Simulation summary

* amorphous Si<sub>3</sub>N<sub>4</sub> bearing fluorine and NH in a rearranged geometry, one impact of a neutral 25 eV Ne atom, straight down the normal, aimed 1.77 Å off the H atom sitting 0.7 Å above the top and 1.30 Å off the N atom at the top, slab at 0 K, depth measured downward from the host's highest atom, negative above: r2SCAN molecular dynamics (remark: one trajectory, not a mean; a learned potential made the glass) depth of the incident particle at 26.5 fs 0.34 angstrom, depth of the incident particle at 36.4 fs 0.42 angstrom, depth of the incident particle at 53.6 fs 0.19 angstrom, depth of the incident particle at 70.6 fs -0.23 angstrom, depth of the incident particle at 88.8 fs -0.95 angstrom, depth of the incident particle at 106.4 fs -1.87 angstrom